DFT results

Fe₄CoAl₅ in P4/m, double counting: fixed, bands: r2scan, kelvin: 600 by r²SCAN+DMFT at 600 K with a fixed double counting, paramagnetic => paramagnet's gap by DMFT 0.0 eV, paramagnet's largest lasting local moment along one axis by DMFT 0.87 μB, largest instantaneous local moment along one axis by DMFT 1.79 μB
LaCr₂Fe₂Al₈ in Fmmm, double counting: fixed, bands: pbesol, kelvin: 600 by PBEsol+DMFT at 600 K with a fixed double counting, paramagnetic => paramagnet's gap by DMFT 0.0 eV, lasting local moment by DMFT 2.13 μB, instantaneous local moment by DMFT 2.84 μB
Mn₃Pd in P6₃/mmc, double counting: fixed, kelvin: 600 by PBEsol+DMFT at 600 K with a fixed double counting, paramagnetic => paramagnet's gap by DMFT 0.0 eV, paramagnet's largest lasting local moment along one axis by DMFT 3.70 μB, largest instantaneous local moment along one axis by DMFT 3.79 μB
Cr₂GeC (chromium germanium carbide) in R3̄m, double counting: fixed, bands: r2scan, kelvin: 600 by r²SCAN+DMFT at 600 K with a fixed double counting, paramagnetic => paramagnet's gap by DMFT 0.0 eV, paramagnet's largest lasting local moment along one axis by DMFT 0.60 μB, largest instantaneous local moment along one axis by DMFT 2.07 μB [expt.: Cr2GeC (Cr2AlC type, P63/mmc): band gap 0 eV (a metal, no gap)]
Ti₅Co₂Pd₁₃ in C2/m, u: 7.9, double counting: fixed, bands: pbesol, kelvin: 600 by PBEsol+DMFT at 600 K with U = 7.9 eV and a fixed double counting, paramagnetic => paramagnet's gap by DMFT 0.0 eV, mass enhancement by DMFT 1.73, electronic heat capacity coefficient γ by DMFT, per formula unit 40.4 mJ/(mol K²), paramagnet's largest lasting local moment along one axis by DMFT 0.63 μB, largest instantaneous local moment along one axis by DMFT 1.66 μB
Nb₂Mn₂Al in C2/m, double counting: fixed, bands: pbesol, kelvin: 600 by PBEsol+DMFT at 600 K with a fixed double counting, paramagnetic => paramagnet's gap by DMFT 0.0 eV, mass enhancement by DMFT 2.66, electronic heat capacity coefficient γ by DMFT, per formula unit 41.2 mJ/(mol K²), paramagnet's largest lasting local moment along one axis by DMFT 1.71 μB, largest instantaneous local moment along one axis by DMFT 2.60 μB
Co₅Ni₆Al in Pmmm, double counting: fixed, bands: r2scan, kelvin: 600 by r²SCAN+DMFT at 600 K with a fixed double counting, paramagnetic => paramagnet's gap by DMFT 0.0 eV, paramagnet's largest lasting local moment along one axis by DMFT 0.82 μB, largest instantaneous local moment along one axis by DMFT 1.60 μB
Ti₃Cr₃GaGe₂ in Pnma by PBEsol+DMFT at 600 K with a fixed double counting, paramagnetic => paramagnet's gap by DMFT 0.0 eV, mass enhancement by DMFT 1.43, electronic heat capacity coefficient γ by DMFT, per formula unit 15.4 mJ/(mol K²), instantaneous local moment by DMFT 2.21 μB, lasting local moment by DMFT 0.55 μB
NbC6 in R-3m, u: 4.0, j: 0.0, double counting: fixed, bands: pbesol, kelvin: 600 by PBEsol+DMFT at 600 K with U = 4 eV, J = 0 eV and a fixed double counting, paramagnetic => paramagnet's gap by DMFT 0.0 eV, mass enhancement by DMFT 1.40, electronic heat capacity coefficient γ by DMFT, per formula unit 11.7 mJ/(mol K²), paramagnet's largest lasting local moment along one axis by DMFT 0.40 μB, largest instantaneous local moment along one axis by DMFT 1.55 μB
CoNi₃ in P6₃/mmc, double counting: fixed, bands: r2scan, kelvin: 600 by r²SCAN+DMFT at 600 K with a fixed double counting, paramagnetic => paramagnet's gap by DMFT 0.0 eV
ThFeC in P42/mmc, double counting: fixed, bands: r2scan, kelvin: 600 by r²SCAN+DMFT at 600 K with a fixed double counting, paramagnetic => paramagnet's gap by DMFT 0.0 eV, paramagnet's largest lasting local moment along one axis by DMFT 0.86 μB, largest instantaneous local moment along one axis by DMFT 1.90 μB
Ti₄CoC₄ in P4/nmm, double counting: fixed, bands: pbesol, kelvin: 600 by PBEsol+DMFT at 600 K with a fixed double counting, paramagnetic => paramagnet's gap by DMFT 0.0 eV, mass enhancement by DMFT 2.93, electronic heat capacity coefficient γ by DMFT, per formula unit 49.0 mJ/(mol K²), paramagnet's largest lasting local moment along one axis by DMFT 0.88 μB, largest instantaneous local moment along one axis by DMFT 1.60 μB